Simulation summary

lanthanum-doped Hf₀.₅Zr₀.₅O₂ in the polar Pca2_1 phase, La on 6.25% of cation sites with compensating V_O on 1.56% of O sites, (111) film at +2% biaxial strain, one quasi-random Hf15Zr15La2O63 cell, lowest unconstrained path found for polarization reversal in 32 formula units by HSE06 on r2SCAN+rVV10 geometries (remark: not checked against measurements) → ΔEsw (switching barrier) 14.1 meV per formula unit
polar orthorhombic (Pca21) ZrO₂ with 6.25% Ge on the cation sites, the dopants filling adjacent cation planes in turn, normal to the b axis, stress-free, Zr30Ge2O64 cell, uniform polarization reversal with oxygen crossing the cation planes, through Pbcm by DFT (LDA) (remark: not checked against measurements) → ΔEsw (switching barrier) 173.1 meV per formula unit, reaction energy of polarization switching, E_final − E_initial, without dopant rearrangement 14.3 meV per formula unit, half of the polarisation reversal 2P_s along the c-axis 74.9 μC/cm2
w-GaN:Sc with Sc at 8.33% of cation sites, (0001) film at +2% biaxial strain, one quasi-random Ga44Sc4N48 cell, lowest unconstrained path found for polarization reversal in 48 formula units by DFT-r2SCAN (remark: not checked against measurements) → ΔEsw (switching barrier) 96.4 meV per formula unit
polar orthorhombic (Pca21) Hf₀.₅Zr₀.₅O₂, (111) film at -1% biaxial strain, one quasi-random Hf16Zr16O64 cell, uniform polarization reversal with the polar and spacer layers swapping roles by DFT-r2SCAN (remark: not checked against measurements) → ΔEsw (switching barrier) 58.1 meV per formula unit, half of the polarisation reversal 2P_s along the c-axis 54.0 μC/cm2
yttrium-doped ZrO₂ in the polar Pca2_1 phase, Y on 6.25% of cation sites with compensating V_O on 1.56% of O sites, (111) film at -2% biaxial strain, one quasi-random Zr30Y2O63 cell, uniform polarization reversal with oxygen crossing the cation planes, through Pbcm by DFT-PBEsol (remark: not checked against measurements) → ΔEsw (switching barrier) 123.9 meV per formula unit, reaction energy of polarization switching, E_final − E_initial, without dopant rearrangement 7.5 meV per formula unit, half of the polarisation reversal 2P_s along the c-axis 65.9 μC/cm2
Hf₀.₅Zr₀.₅O₂ (Pca2₁) doped with Ge at 3.12% of the cation sublattice, stress-free, one quasi-random Zr16Hf15GeO64 cell, uniform polarization reversal through the tetragonal structure by DFT-PBEsol (remark: not checked against measurements) → ΔEsw (switching barrier) 37.7 meV per formula unit, reaction energy of polarization switching, E_final − E_initial, without dopant rearrangement -0.3 meV per formula unit, half of the polarisation reversal 2P_s along the c-axis 50.5 μC/cm2
polar orthorhombic (Pca21) ZrO2 with Ga on 3.12% of the cation sites and Nb on 3.12% of the cation sites, stress-free, one quasi-random Zr30GaNbO64 cell, uniform polarization reversal with the polar and spacer layers swapping roles by HSE06 on r2SCAN+rVV10 geometries (remark: not checked against measurements; the band's highest image may be no saddle; may be too low, as this method's own top may lie elsewhere; another path to the same state is lower) → ΔEsw (switching barrier) 23.7 meV per formula unit
magnesium-doped HfO₂ in the polar Pca2_1 phase, Mg on 3.12% of cation sites with compensating V_O on 1.56% of O sites, (111) film at +2% biaxial strain, one quasi-random Hf31MgO63 cell, uniform polarization reversal with oxygen crossing the cation planes, through Pbcm by DFT-PBEsol (remark: not checked against measurements) → ΔEsw (switching barrier) 166.5 meV per formula unit, reaction energy of polarization switching, E_final − E_initial, without dopant rearrangement -1.9 meV per formula unit, half of the polarisation reversal 2P_s along the c-axis 69.9 μC/cm2